Q: What does r2SCAN+rVV10 give for a Pca2_1 ZrO2 (111) slab in vacuum (6 cation layers) (polar axis along c, 1×2 supercell (92 Å²) with 2 OH⁻ adsorbed on the positive surface and 2 H⁺ on the negative surface, 2 Y substituting for Zr and 1 oxygen vacancy, dopants in the outermost cation layer of the negative polar surface) (remark: this method missed its lab check; includes a lasting rearrangement of the host)?
A: The segregation energy from the film's middle (negative if favorable) is -1.133 eV per Y.